Computed values

[DFT-PBEsol] ordered Mg0.5Zn0.5Se (R-3m, rhombohedral), (10-10) surface, 5.5-Å-thick slab: E_surf = 0.45 J m-2
[DFT-r2SCAN] Li2ZnOSe (P4/mmm, tetragonal), Mg-on-Li substitution, 1 out of 16: calculated largest eigenvalue gap in the neighborhood of the Fermi level = 0.663 eV, calculated E_gap (HOMO-LUMO) = 0.000 eV
[DFT-PBE] ordered Sn0.25Ge0.375Si0.375 (Cm, monoclinic) (remark: doubtful: it includes the strain energy of another functional's geometry): formation energy from the elements = 0.13 eV per atom
[PET-OMat-S (machine-learned potential)] Sb4SeTe5 (C2/m) (remark: doubtful: it relaxed to a cell whose proportions differ from the given one's by over 8%): min. optical phonon freq. at Γ (imag. as negative) = 39.82 1/cm